Calculated properties

formula, space group, method, remark, result
CrSeI, Pmmn, r2SCAN+rVV10, the magnetic order is undecided, largest atomic magnetic moment 2.94 μB; saturation magnetization 0.43 T; energy of the lowest non-ferromagnetic order relative to the ferromagnetic state 0.0 meV per magnetic atom
orthorhombic Fe2SnGe, #18, DFT-r2SCAN, the magnetic order is undecided, largest atomic magnetic moment 2.78 μB; saturation magnetization 0.81 T; absolute spin polarisation at the Fermi level 3 %; energy of the lowest non-ferromagnetic order relative to the ferromagnetic state 0.0 meV per magnetic atom
MgHfZn2, P3, DFT-r2SCAN, the magnetic order is undecided, largest atomic magnetic moment 0.70 μB; saturation magnetization 0.00 T; absolute spin polarisation at the Fermi level 0.00 %; energy of the lowest non-ferromagnetic order relative to the ferromagnetic state -2 meV per magnetic atom
triclinic SnGeC, #2, DFT-r2SCAN, -, largest atomic magnetic moment 0.16 μB; saturation magnetization 0.00 T; absolute spin polarisation at the Fermi level 0.00 %; energy of the lowest non-ferromagnetic order relative to the ferromagnetic state -6 meV per magnetic atom
tetragonal CaYFeO4, #129, r2SCAN+U, -, largest atomic magnetic moment 3.80 μB; saturation magnetization 0.00 T; energy of the lowest non-ferromagnetic order relative to the ferromagnetic state -259 meV per magnetic atom
IrWSe5, P-1, r2SCAN+rVV10, the magnetic order is undecided, largest atomic magnetic moment 0.11 μB; saturation magnetization 0.01 T; absolute spin polarisation at the Fermi level 11 %
orthorhombic Sr2Cu3FeO5, #63, r2SCAN+U, -, largest atomic magnetic moment 3.80 μB; saturation magnetization 0.00 T; energy of the lowest non-ferromagnetic order relative to the ferromagnetic state -203 meV per magnetic atom
monoclinic FeMo3O6, #7, r2SCAN+U, -, largest atomic magnetic moment 3.83 μB; saturation magnetization 0.20 T; energy of the lowest non-ferromagnetic order relative to the ferromagnetic state -201 meV per magnetic atom